{"compound": "aqueous conversion of [Ce(C4H4O6)(H2O)6]⁺ (dodecahedral, doublet, ligand bound by 2 carboxyl O, protonated at alcohol O ×2) to [Ce(C4H4O6)(H2O)7]⁺ (capped square antiprismatic, doublet, ligand bound by 2 carboxyl O, protonated at alcohol O ×2)", "system": "balanced by liquid water; ligand, in any protonation state: L-tartrate", "method": "ωB97M-V/SMD//B3LYP-D4 with 12 explicit outer waters and a learned potential's vibrations", "remark": "not checked against measurements; unsure by about 10 kJ/mol", "standard-state Gibbs free energy change (25 °C) [kJ/mol]": 2.0}
{"compound": "aqueous conversion of [VO2(C6H5O2)(OH)]⁻ (tetrahedral, singlet, ligand bound by 1 phenolic O, protonated at phenolic O) to [VO(C6H4O2)(OH)2(H2O)]⁻ (octahedral, singlet, ligand bound by 2 phenolic O)", "system": "balanced by liquid water; ligand, in any protonation state: catecholate", "method": "r2SCAN-D4/SMD//B3LYP-D4 with no outer waters", "remark": "not checked against measurements", "standard-state Gibbs free energy change (25 °C) [kJ/mol]": 3.6}
{"compound": "aqueous conversion of [ScCl(H2O)7]²⁺ (square antiprismatic, singlet) to [ScCl(H2O)6]²⁺ (pentagonal bipyramidal, singlet)", "system": "mass-balanced with liquid-phase water", "method": "PBE0-D3(BJ)/SMD//B3LYP-D4 with no outer waters", "remark": "not checked against measurements", "standard-state Gibbs free energy change (25 °C) [kJ/mol]": -13.1}
{"compound": "the aqueous conversion of C6H8NO6⁻ (singlet, protonated at amine N and carboxyl O) to C6H8NO6⁻ (singlet, closed by a hydrogen bond from an acidic OH to another of its oxygens, protonated at carboxyl O ×2)", "system": "ligand, in any protonation state: nitrilotriacetate", "method": "LC-ωPBE-D3(BJ)/SMD//B3LYP-D4 with no outer waters", "remark": "not checked against measurements", "standard-state Gibbs free energy change (25 °C) [kJ/mol]": -4.6}
{"compound": "aqueous conversion of [Ca(HO2)(OH)(H2O)5] (distorted pentagonal bipyramidal, singlet, ligand bound by 1 OH, protonated at coordinated O) to [Ca(HO2)(OH)(H2O)4] (pentagonal bipyramidal, singlet, ligand bound by 1 O and 1 OH, protonated at coordinated O)", "system": "balanced by liquid water; ligand, in any protonation state: peroxide", "method": "LC-ωPBE-D3(BJ)/SMD//B3LYP-D4 with no outer waters", "remark": "not checked against measurements", "standard-state Gibbs free energy change (25 °C) [kJ/mol]": -3.9}
{"compound": "aqueous conversion of [Ta(C4H5NO4)(OH)3] (distorted octahedral, singlet, ligand bound by 1 amine N and 2 carboxyl O) to [Ta(C4H6NO4)(OH)4] (octahedral, singlet, ligand bound by 2 carboxyl O, protonated at amine N)", "system": "balanced by liquid water; ligand, in any protonation state: L-aspartate", "method": "LC-ωPBE-D3(BJ)/SMD//B3LYP-D4 with no outer waters", "remark": "not checked against measurements", "standard-state Gibbs free energy change (25 °C) [kJ/mol]": 22.7}
{"compound": "aqueous conversion of [Ni(OH)3(H2O)3] (octahedral, doublet) to [Ni(OH)3(H2O)2] (square pyramidal, doublet)", "system": "mass-balanced with liquid-phase water", "method": "PBE0-D3(BJ)/SMD//B3LYP-D4 with no outer waters", "remark": "not checked against measurements", "standard-state Gibbs free energy change (25 °C) [kJ/mol]": -2.0}
{"compound": "aqueous conversion of [Ru(C2H5O7P2)(H2O)4] (octahedral, doublet, ligand bound by 2 phosphoryl O, protonated at alcohol O and phosphoryl O) to [Ru(C2H6O7P2)(OH)(H2O)3] (octahedral, doublet, ligand bound by 2 phosphoryl O, protonated at alcohol O and phosphoryl O ×2)", "system": "balanced by liquid water; ligand, in any protonation state: 1-hydroxyethane-1,1-diphosphonate", "method": "r2SCAN-D4/SMD//B3LYP-D4 with no outer waters", "remark": "not checked against measurements", "standard-state Gibbs free energy change (25 °C) [kJ/mol]": 5.3}
{"compound": "aqueous conversion of [Sb(C2O4)(OH)(H2O)] (distorted seesaw, singlet, ligand bound by 2 carboxyl O) to [Sb(C2O4)(OH)] (trigonal pyramidal, singlet, ligand bound by 2 carboxyl O)", "system": "balanced by liquid water; ligand, in any protonation state: oxalate", "method": "PBE0-D3(BJ)/SMD//B3LYP-D4 with no outer waters", "remark": "not checked against measurements", "standard-state Gibbs free energy change (25 °C) [kJ/mol]": 9.3}
{"compound": "aqueous conversion of [Ru(C3H6NO2)(H2O)4]²⁺ (octahedral, doublet, ligand bound by 1 amine N and 1 carboxyl O) to [Ru(C3H7NO2)(OH)(H2O)4]²⁺ (octahedral, doublet, ligand bound by 1 carboxyl O, protonated at amine N)", "system": "balanced by liquid water; ligand, in any protonation state: β-alaninate", "method": "LC-ωPBE-D3(BJ)/SMD//B3LYP-D4 with no outer waters", "remark": "not checked against measurements", "standard-state Gibbs free energy change (25 °C) [kJ/mol]": 20.7}
{"compound": "aqueous conversion of [Hg(OH)2(H2O)] (T-shaped, singlet) to [Hg(OH)2] (linear, singlet)", "system": "mass-balanced with liquid-phase water", "method": "ωB97M-V/SMD//B3LYP-D4 with no outer waters", "remark": "not checked against measurements", "standard-state Gibbs free energy change (25 °C) [kJ/mol]": -8.5}
{"compound": "aqueous conversion of [Mn(C6H5N3)(H2O)5]²⁺ (octahedral, sextet, ligand bound by 1 ring N, protonated at ring N) to [Mn(C6H5N3)(H2O)4]²⁺ (trigonal bipyramidal, sextet, ligand bound by 1 ring N, protonated at ring N)", "system": "balanced by liquid water; ligand, in any protonation state: benzotriazole", "method": "PBE0-D3(BJ)/SMD//B3LYP-D4 with no outer waters", "remark": "not checked against measurements", "standard-state Gibbs free energy change (25 °C) [kJ/mol]": 13.5}
{"compound": "aqueous conversion of [Cu(C2O4)2]³⁻ (distorted T-shaped, singlet, ligand bound by 3 carboxyl O) to [Cu(C2O4)2]³⁻ (tetrahedral, singlet, ligand bound by 4 carboxyl O)", "system": "ligand, in any protonation state: oxalate", "method": "LC-ωPBE-D3(BJ)/SMD//B3LYP-D4 with no outer waters", "remark": "not checked against measurements", "standard-state Gibbs free energy change (25 °C) [kJ/mol]": -1.0}
{"compound": "aqueous conversion of [Mg(C2H4O7P2)(H2O)4]²⁻ (octahedral, singlet, ligand bound by 2 phosphoryl O, protonated at alcohol O) to [Mg(C2H5O7P2)(OH)(H2O)]²⁻ (tetrahedral, singlet, ligand bound by 2 phosphoryl O, protonated at alcohol O and phosphoryl O)", "system": "balanced by liquid water; ligand, in any protonation state: 1-hydroxyethane-1,1-diphosphonate", "method": "ωB97M-V/SMD//B3LYP-D4 with no outer waters", "remark": "not checked against measurements", "standard-state Gibbs free energy change (25 °C) [kJ/mol]": 25.0}
{"compound": "aqueous conversion of [Cd(C4H4O6)(H2O)5] (capped trigonal prismatic, singlet, ligand bound by 1 alcohol OH and 1 carboxyl O, protonated at alcohol O and coordinated alcohol O) to [Cd(C4H4O6)(H2O)3] (octahedral, singlet, ligand bound by 1 alcohol OH and 2 carboxyl O, protonated at alcohol O and coordinated alcohol O)", "system": "balanced by liquid water; ligand, in any protonation state: L-tartrate", "method": "ωB97M-V/SMD//B3LYP-D4 with 12 explicit outer waters and a learned potential's vibrations", "remark": "not checked against measurements; unsure by about 10 kJ/mol", "standard-state Gibbs free energy change (25 °C) [kJ/mol]": 8.0}
{"compound": "aqueous conversion of [MoCl3(OH)2(H2O)]⁻ (octahedral, triplet) to [MoOCl3(H2O)]⁻ (square pyramidal, singlet)", "system": "mass-balanced with liquid-phase water", "method": "LC-ωPBE-D3(BJ)/SMD//B3LYP-D4 with no outer waters", "remark": "not checked against measurements", "standard-state Gibbs free energy change (25 °C) [kJ/mol]": 24.4}
{"compound": "aqueous conversion of [Ni(C6H4O2)2(H2O)2]²⁻ (octahedral, triplet, ligand bound by 4 phenolic O) to [Ni(C6H4O2)2]²⁻ (square planar, singlet, ligand bound by 4 phenolic O)", "system": "balanced by liquid water; ligand, in any protonation state: catecholate", "method": "LC-ωPBE-D3(BJ)/SMD//B3LYP-D4 with no outer waters", "remark": "not checked against measurements", "standard-state Gibbs free energy change (25 °C) [kJ/mol]": -20.5}
{"compound": "the aqueous conversion of [CoF6]³⁻ (octahedral, singlet) to [CoF6]³⁻ (octahedral, quintet)", "method": "r2SCAN-D4/SMD//B3LYP-D4 with no outer waters", "remark": "not checked against measurements; a species may have a lower form", "standard-state Gibbs free energy change (25 °C) [kJ/mol]": -13.9}
{"compound": "conversion of singlet octahedral [ScF3(H2O)3] to singlet trigonal bipyramidal [ScF3(H2O)2] in aqueous solution", "system": "mass-balanced with liquid-phase water", "method": "ωB97M-V/SMD//B3LYP-D4 with no outer waters", "remark": "not checked against measurements", "standard-state Gibbs free energy change (25 °C) [kJ/mol]": 18.6}
{"compound": "the aqueous conversion of [Ta(C4H2O4)(OH)3(H2O)] (octahedral, singlet, ligand bound by 2 carboxyl O) to [Ta(C4H3O4)(OH)4(H2O)] (octahedral, singlet, ligand bound by 1 carboxyl O, protonated at carboxyl O)", "system": "balanced by liquid water; ligand, in any protonation state: maleate", "method": "r2SCAN-D4/SMD//B3LYP-D4 with no outer waters", "remark": "not checked against measurements", "standard-state Gibbs free energy change (25 °C) [kJ/mol]": -5.3}
{"compound": "aqueous conversion of [CdCl3(H2O)3]⁻ (distorted octahedral, singlet) to [CdCl3(H2O)]⁻ (tetrahedral, singlet)", "system": "mass-balanced with liquid-phase water", "method": "LC-ωPBE-D3(BJ)/SMD//B3LYP-D4 with no outer waters", "remark": "not checked against measurements", "standard-state Gibbs free energy change (25 °C) [kJ/mol]": -32.9}
{"compound": "aqueous conversion of [RuO2F3(H2O)]⁻ (octahedral, triplet) to [RuO2F3]⁻ (trigonal bipyramidal, triplet)", "system": "mass-balanced with liquid-phase water", "method": "ωB97M-V/SMD//B3LYP-D4 with 12 explicit outer waters and a learned potential's vibrations", "remark": "not checked against measurements; unsure by about 10 kJ/mol", "standard-state Gibbs free energy change (25 °C) [kJ/mol]": 16.0}
{"compound": "aqueous conversion of [BiCl(H2O)7]²⁺ (dodecahedral, singlet) to [BiCl(H2O)5]²⁺ (pentagonal pyramidal, singlet)", "system": "mass-balanced with liquid-phase water", "method": "ωB97M-V/SMD//B3LYP-D4 with no outer waters", "remark": "not checked against measurements", "standard-state Gibbs free energy change (25 °C) [kJ/mol]": 9.3}
{"compound": "aqueous conversion of [La(NH3)(OH)(H2O)7]²⁺ (tricapped trigonal prismatic, singlet) to [La(NH3)(OH)(H2O)5]²⁺ (pentagonal bipyramidal, singlet)", "system": "mass-balanced with liquid-phase water", "method": "r2SCAN-D4/SMD//B3LYP-D4 with no outer waters", "remark": "not checked against measurements", "standard-state Gibbs free energy change (25 °C) [kJ/mol]": -0.7}